Calculated properties

Task: estimate the PW91 result for a (001) slab of orthorhombic WMo2 [Fmmm, #69] (20.0 Å slab).
Answer: density of states within about 0.2 eV of the Fermi level 0.740 states/eV per atom

Task: estimate the MS2 result for omega-phase Hf.
Answer: density of states within about 0.2 eV of the Fermi level 0.739 states/eV per atom and mean Fermi velocity 3.818 10⁵ m/s

Q: What does rev-vdW-DF2 give for a (10-10) slab of α-Ta2C (10.7 Å slab)?
A: The density of states within about 0.2 eV of the Fermi level is 0.682 states/eV per atom.

Task: estimate the GGA-PBE result for HfTiN2 [P4/mmm].
Answer: density of states within about 0.2 eV of the Fermi level 0.407 states/eV per atom and mean Fermi velocity 7.360 10⁵ m/s

Task: estimate the GGA-PBE result for tetragonal HfCoNiSi2 [I-4m2, #119].
Answer: density of states within about 0.2 eV of the Fermi level 0.613 states/eV per atom, spin polarisation near the Fermi level 8.41 % and largest spin moment on one atom 0.426 μB

Q: What does GGA-PBE give for Pt2GeSi [Pmn21]?
A: The density of states within about 0.2 eV of the Fermi level is 0.229 states/eV per atom.

Q: What does GGA-PBEsol give for a (11-20) slab of hexagonal WSiC2 [P63mc, #186] (6.2 Å slab)?
A: The density of states within about 0.2 eV of the Fermi level is 0.393 states/eV per atom.

Task: estimate the LDA result for a (110) slab of monoclinic TiW6 [C2/m, #12] (4.3 Å slab).
Answer: density of states within about 0.2 eV of the Fermi level 1.058 states/eV per atom

Q: What does PBE+D3(BJ) give for monoclinic BiTaS2Se2 [Cm, #8]?
A: The density of states within about 0.2 eV of the Fermi level is 0.267 states/eV per atom.

Task: estimate the r²SCAN result for a 2D sheet of monoclinic Hf2ZrSe3Te3 [Cm, #8] (layer number N = 1).
Answer: density of states within about 0.2 eV of the Fermi level 0.110 states/eV per atom

Q: What does r²SCAN give for a (100) slab of monoclinic ordered Ga0.5Al0.5 [C2/m, #12] (9.5 Å slab) (remark: doubtful)?
A: The density of states within about 0.2 eV of the Fermi level is 0.436 states/eV per atom.

Task: estimate the GGA-PBE result for a (100) slab of monoclinic CaMn5S6 [C2/m, #12] (11.1 Å slab) (remark: not the ground state).
Answer: density of states within about 0.2 eV of the Fermi level 0.443 states/eV per atom, spin polarisation near the Fermi level 5.38 % and largest spin moment on one atom 4.164 μB